Calculated properties

DFT (PBEsol) gives GaTiZnZr in I-4m2 (-3.6% biaxial strain parallel to (001)) an atomic volume of 16.0 A^3/atom.